compound & space group & case & method & remark & isotropic HFCC of ⁸⁹Y [MHz] & Y-89 axial HFCC b (A∥ = a$_{iso}$ + 2b) [MHz] \\
\hline
cubic Y$_{2}$O$_{3}$ & Ia$\bar{3}$, #206 & germanium on the yttrium site next to calcium on the yttrium site, charge +1, spin 1/2, on the Y site with 6 O at a mean 2.28 Å and the Y site with 6 O at a mean 2.28 Å, about C1 symmetry, nucleus: Y with 6 O at 2.20 to 2.46 Å, 2.23 Å from the atom with the most spin & DD-PBE0 on HSE06 geometries & the isotropic part lacks core polarization & 8.60 & 0.15 \\